First-principles data

Crystal; Case; Method; Remark; ¹⁷O quadrupolar coupling constant C_Q [MHz]; η_Q
amorphous InGaZnO4 (cooled at 3 K/ps); "O atom (bonded to 2 In, 1 Ga and 1 Zn; 2.94 Å from the defect) at an O vacancy (charge +2; the missing O was bonded to 2 In and 2 Ga; nearest metals Ga at 2.0 Å, Ga at 2.3 Å, In at 2.5 Å, In at 2.5 Å and Ga at 3.0 Å)"; r2SCAN meta-GGA; "such values missed their lab check; a learned potential made the glass"; 4.28; 0.62